Computed values

GaCl3-adsorbed α-cristobalite SiO2 (101) surface, 4.9 single silanol groups/nm², molecular adsorption, coverage 0.61 nm⁻² by rev-vdW-DF2//r2SCAN+rVV10 (remark: the same calculation in r2SCAN+rVV10 missed its lab check; counts from the monomer, though the vapour can be largely dimers) => adsorption energy (negative if bound) -1.09 eV
gas-phase dissociation Ta(NtBu)H3⁺ (rearranged) → Ta(NtBu)H2 + H⁺ by ωB97M-V//ωB97X-D3(BJ) (remark: not checked against measurements) => dissociation energy at 0 K 8.85 eV
Pca2₁ ZrO2 with 18.8% Bi on cation sites, compensated by vacancies on 4.69% of O sites, zero stress, single Zr26Bi6O61 SQS, single domain, axis 1 ∥ long axis, axis 3 ∥ P (fluorite reference) by r2SCAN+rVV10 (remark: not checked against measurements; a more distorted form of the stress-free polar phase is lower) => elastic constant C44 71 GPa, elastic constant C55 33 GPa, elastic constant C66 84 GPa
the aqueous cleavage of the Al-O bond of AlF2(H2O)-OAl(OH)2(H2O) (a cluster model of Al2O3) by HF2⁻, 3 further explicit waters, etchant at 1 mol/L, a path on which the metal first binds the new group by ωB97M-V/SMD//B3LYP-D4 (remark: this method missed its lab check; the metal has fewer neighbors than in many solids, so may react far more easily than its film; the metal may hold too few waters; ωB97M-V's barriers on metals are below measured ones; forms with a further bridge, which can be much lower, were left out) => gas-phase electronic part of the Gibbs energy barrier at 25 °C -15.1 kJ/mol, continuum solvation part of the Gibbs energy barrier at 25 °C 39.2 kJ/mol, zero-point part of the Gibbs energy barrier at 25 °C 2.0 kJ/mol, thermal enthalpy part of the Gibbs energy barrier at 25 °C -3.3 kJ/mol, entropic (-TΔS) part of the Gibbs energy barrier at 25 °C 6.0 kJ/mol
wurtzite AlN containing 2.08 at.% boron relative to total cations, σ = 0, Al47BN48 SQS (one configuration), homogeneous P reversal, wurtzite → h-BN-like → inverted wurtzite by PBEsol (remark: the same calculation in r2SCAN+rVV10 missed its lab check; real films switch at far lower fields) => intrinsic coercive field from the path's steepest slope (forward) 28.9 MV/cm, intrinsic coercive field from the path's steepest slope (backward) 28.7 MV/cm
alpha-alumina, Ge-on-Al substitution adjacent to an interstitial H atom (Ge_{Al}–H_{i}), charge -1, spin 1/2, about C3 symmetry, nucleus: O with 3 Al at 1.83 to 1.91 Å and 1 Ge at 1.95 Å, 1.95 Å from the atom with the most spin, mean of 3 alike by HSE06 => net p spin on the atom (in its PAW sphere) 0.051 electrons
H2PO4⁻-induced Si–O bond scission in Si(OSiH3)2(CH3)–OSiH3 (low-k OSG cluster model) in aqueous solution, explicit solvation by 3 further H2O, 1 mol dm⁻³ etchant, by an associative mechanism by LC-ωPBE-D3(BJ)/SMD//B3LYP-D4 (remark: this method missed its lab check) => Gibbs energy barrier at 25 °C (largest rise from the reactants or any minimum reached first) 74.3 kJ/mol, log10 of the Eyring rate per bond in s⁻¹ (25 °C, 1 mol/L of etchant) -0.2
Ag in place of one Si atom 4.5 Å below the Si-terminated IrSi(011) surface, axes b < a < c by r2SCAN+rVV10 on rescaled rev-vdW-DF2 geometries (remark: the same calculation in rev-vdW-DF2 missed its lab check on pure metals; a whole plane shifted sideways, so it may depend on the slab's size) => substitution energy (Ag taken from solid Ag, Si returned to solid Si) 3.87 eV
rutile TiO2 supercell (16 formula units) containing 1 oxygen vacancy and 2 Al substituting for Ti, lowest-energy configuration found, (101) film strained 50% of the way to the MoO2 lattice, space group P1, ideal rutile axes by PBEsol (remark: not checked against measurements; the rutile cell can't hold a distortion that may lower it; for one orientation of the dopants) => lattice constant a 4.598 Å, lattice constant b 4.713 Å, lattice constant c 2.918 Å, volume per formula unit 31.60 Å³, largest deviation of a cell angle from 90° 1.5 degrees
pristine Ru(0001), Ru atom (in O3Ru; bonded to 3 O, and to 2 Ru of the surface) of the adsorbed product of the step RuO4 → RuO3* + O*, adsorbed at an areal density of 0.99/nm² by PBEsol ΔSCF on r2SCAN+rVV10 geometries (remark: not checked against measurements; the product may have lower forms; less sure for a transition metal in a compound) => core-level Ru 3d5/2 binding-energy shift (relative to Ru bonded to 4 O in gaseous RuO4, after adding the adsorbate-free surface's work function) -8.23 eV
In2O3 (amorphous), In atom (bonded to 5 O; 2.68 Å from the defect) at interstitial H (charge -1; as a hydroxyl; nearest metals In at 2.7 Å, In at 2.8 Å, In at 2.9 Å, In at 3.0 Å and In at 3.1 Å) by LAK on r2SCAN geometries (remark: such values missed their lab check, which had only other elements; a learned potential made the glass; it may ionize in a larger cell; metals trap two of the electrons, and in HSE06 such forms are almost never as stable as charge +1) => quadrupole coupling C_Q of ¹¹⁵In -270 MHz
AlN:B (8.33 cat%), layered hexagonal structure with the layers fixed flat, -1% biaxial strain relative to the wurtzite phase's (0001) plane, one Al44B4N48 SQS cell by HSE06 on r2SCAN+rVV10 geometries (remark: this method missed its lab check) => calculated band gap (counting any defect levels) 5.0 eV
amorphous multicomponent oxide with In, Ga and Zn cations in a mole ratio of 1:1:4, O atom (bonded to 4 Zn; 3.22 Å from the defect) at interstitial H (charge -1; as H on metal; nearest metals Ga at 1.6 Å, Zn at 2.6 Å, Zn at 2.9 Å, Zn at 3.0 Å and Zn at 3.0 Å) by r2SCAN (remark: not checked against measurements; a learned potential made the glass; usually not the lowest form at this charge; without the cell's charged background, about 0.2 eV higher per unit of positive charge; with the core hole its sign may differ) => initial-state O 1s binding-energy shift (relative to its element's mean in the defect-free film) 0.14 eV, initial-state O 1s binding-energy shift (relative to the same atom without the defect) 0.11 eV
HfO2 in the monoclinic P21/c phase, polar-phase (111) in-plane lattice, ε_∥ = -1%, this phase in its lowest-energy epitaxial orientation by r2SCAN+rVV10 (remark: not checked against measurements; the monoclinic phase is strongly distorted) => mean static permittivity (at fixed strain) 21.3, static permittivity normal to the film (at fixed strain, with its long axis at about 55° to the film's normal, its twofold axis at about 55° to the film's normal and the normal within its acute angle) 19.5, mean optical permittivity 4.56, lowest principal static permittivity (at fixed strain) 14.6, middle principal static permittivity (at fixed strain) 20.7, highest principal static permittivity (at fixed strain) 28.6
CH3C(CH)O adsorbate on RuAl(100), Al-terminated by RPBE//rev-vdW-DF2 (remark: the same calculation in rev-vdW-DF2 missed its lab check) => formation energy (against CH4(g), H2O(g) and H2(g)) 2.70 eV
gas-phase reaction AlH2Br → AlHBr + H by rev-vdW-DF2//PBE0-D3(BJ) (remark: not checked against measurements) => reaction enthalpy at 298 K 336.5 kJ/mol
bare Mo(110) surface, one impact of a neutral 25 eV Ar atom, incident along the normal, on a line that passes 1.56 Å from Mo at the top and 1.68 Å from Mo at the top, slab at 0 K, at the moment of the greatest force on the projectile by r2SCAN+rVV10 on r2SCAN geometries (remark: not checked against measurements; one trajectory, not a mean) => potential energy (relative to the slab at rest and the projectile far away) 13.90 eV
amorphous multicomponent oxide with In, Ga and Zn cations in a mole ratio of 2:1:3, O atom (bonded to 1 In, 1 Ga and 1 Zn; 3.91 Å from the defect) at interstitial H (charge -1; as a hydroxyl; nearest metals Zn at 2.5 Å, Zn at 2.5 Å, Zn at 2.6 Å, In at 2.7 Å and In at 2.7 Å) by r2SCAN (remark: such values missed their lab check; a learned potential made the glass; metals trap two of the electrons, and in HSE06 such forms are almost never as stable as charge +1; includes a lasting rearrangement of the glass) => quadrupole coupling C_Q of ¹⁷O 4.91 MHz, field-gradient asymmetry η 0.49
Ca/Si co-substituted wurtzite GaN with cation-site fractions of 25% Ca and 25% Si, σ = 0, Ga24Ca12Si12N48 SQS (one configuration), homogeneous P reversal, wurtzite → h-BN-like → inverted wurtzite by HSE06 on r2SCAN+rVV10 geometries (remark: not checked against measurements) => switching barrier 362.0 meV per formula unit
aqueous equilibrium C4H15N3²⁺ ⇌ C4H14N3⁺ + H⁺, ligand, in any protonation state: diethylenetriamine by PBE0-D3(BJ)/SMD//B3LYP-D4 with no outer waters and a literature proton hydration energy (remark: the same calculation in ωB97M-V/SMD missed its lab check; the method's mean absolute error on like measurements is 3.8 log units) => pKa at 25 °C 8.5
interstitial N segregated to the tetragonal MoSi2(110)/TiN(111) interface with Ti termination of the TiN, 1 solute per 0.71 nm², 4:9 surface unit cell match, twist angle 0.1°, TiN strain 0.9% and 0.6% by RPBE (remark: the same calculation in r2SCAN missed its lab check; an idealized interface, with no sites tried inside the TiN; the conductor would break within itself first) => Rice-Wang change in the work of separation per solute atom (negative if embrittling) (solute on the TiN fracture surface) -2.06 eV
wurtzite gallium nitride, Mn-on-Ga substitution (Mn_{Ga}), charge +2, spin 1, about C3v symmetry, nucleus: Ga with 4 N at 1.94 to 1.95 Å, 5.51 Å from the atom with the most spin, mean of 3 alike by DD-PBE0 on HSE06 geometries (remark: the isotropic part lacks core polarization) => isotropic ⁶⁹Ga hyperfine coupling a 0.77 MHz, axial ⁶⁹Ga hyperfine coupling b (A∥ = a + 2b) 0.10 MHz
interstitial O2 in a-InGaZnO with In:Ga:Zn = 1:2:1, void-adjacent site where it sits as triplet O2 in charge state 0, neither O bonded to a metal by HSE06 (remark: a learned potential made the glass; not checked against measurements, and a related check on crystals missed; one site in one model) => transition level below conduction band (0/-1) 0.76 eV
HCl on the bare InAs(110) surface, molecular adsorption, coverage 0.64 nm⁻² by rev-vdW-DF2//r2SCAN+rVV10 (remark: the same calculation in r2SCAN+rVV10 missed its lab check) => adsorption energy (negative if bound) -0.48 eV